Simulation summary

At the r2SCAN+rVV10 level, CrPSeS$_3$ (C2/m) shows a maximum phonon frequency of 615 cm⁻¹, a highest LO phonon frequency at Γ of 615 cm⁻¹, a mean vibrational frequency of 259 cm⁻¹, an equivalent Debye temperature for the first phonon frequency moment of 498 K, a largest phonon DOS gap of 113 cm⁻¹ and a ZPE of 48.2 meV/atom.

According to r2SCAN+rVV10, TlCuSe (P4/nmm) (remark: may be too low, without LO-TO splitting) has a maximum phonon frequency of 174 cm⁻¹.